(101) surface of α-cristobalite SiO2 with 4.9 fluorine atoms per square nanometer, etch step (*O)3SiF + H2O(g) → (*O)2SiF(OH) + *OH (H2O breaking the Si-O back bond), 1.63 nm² cell | HSE06-D3(BJ)//r2SCAN+rVV10 (remark: r2SCAN+rVV10 missed its lab check on barriers) | E(TS) − E(adsorbed reactants) 1.30 eV | transition-state energy relative to the separated reactants 1.04 eV | backward barrier 0.61 eV | overall Ea (max. rise from any state to a later state) 1.30 eV